DFT results

| formula | symmetry | method | ion-clamped dielectric constant | lowest optical phonon frequency [cm⁻¹] | highest optical phonon frequency for q → 0 including the nonanalytic term [cm⁻¹] | maximum principal refractive index n_max | maximum principal value of the hafnium Born effective charge tensor [e] |
|---|---|---|---|---|---|---|---|
| Ag₂Cr₃Hf₄O₂₄Si₃ | Pnc2, orthorhombic | r²SCAN | 3.58 | 27 | 1124 | 1.97 | 6.76 |